Simulation summary

formula & case & method & remark & ΔBE(Hf 4f7/2) vs. the substrate peak [eV] \\
\hline
aminated (001) surface of monoclinic HfO₂ with 3.8 bridging NH₂ and 3.8 bridging OH groups per nm² & surface Hf atom (bonded to 5 O and N, and to O of the adsorbate; 1.3 Å below the adsorbate-free surface's top heavy atom) beside intact adsorbed H2O2, adsorbed at a surface density of 0.95 × 10¹⁴ per cm² & HSE06 ΔSCF on r2SCAN+rVV10 geometries & its lab check passed, but had no case like this; the surface is metastable, as it has a lower form; less sure for a transition metal in a compound & -0.16 \\